Simulation summary

PtAg3 (Pm-3m), Ni_Pt defect, 1/8 substitution by GGA-PBEsol -> density of states within about 0.4 eV of the Fermi level 0.465 states/eV per atom
Pd (R-3m), (0001)-oriented surface, film thickness 20.4 Å by HSE -> calculated band gap 0.00 eV [measured: bulk Pd (phase not stated): band gap = 0 eV (a metal, no gap)]
Sr2Pt4Si3 (I-4m2), (100)-oriented surface, film thickness 8.3 Å by r²SCAN -> work function 3.83 eV
TaIr5 (Cmmm) by r²SCAN -> density of states within about 0.2 eV of the Fermi level 0.554 states/eV per atom
InAlB2P4 (Pmm2), Va_P× defect (site 1 of 3), periodic cell with 32 atoms by optB88-vdW -> calculated gap between filled and empty levels 0.000 eV
CsK2I2Br (Cmmm) by r2SCAN+D4 (remark: doubtful) -> hole mass (harmonic mean over directions) 1.149 m_e
Al3Ga2NP4 (P1) by TASK (remark: doubtful) -> electron effective mass 0.32 m_e
Li2MnZrSe4 (P2/m), Va_Mn× defect, periodic cell with 32 atoms by r²SCAN (remark: not the ground state) -> mean outward shift of the defect site's first shell of neighbours 0.085 Å, largest shift of a host atom 0.183 Å
W3Mo2S6Se4 (Cm), two-dimensional crystal, number of layers: 1 by HSE06+D3(BJ) -> electron affinity 3.79 eV
RuSeTe (P21/c), (001)-oriented surface, film thickness 12.3 Å by HISS+SOC -> calculated band gap 1.85 eV
CaThI6 (C2/m), two-dimensional crystal, number of layers: 3 by HISS+SOC -> calculated band gap 3.71 eV
Y2Rh3PdIn2 (P3m1), In_Y× defect (next to 6 In, 3 Pd and 5 Rh), periodic cell with 32 atoms by HSE -> density of states within about 0.4 eV of the Fermi level 0.423 states/eV per atom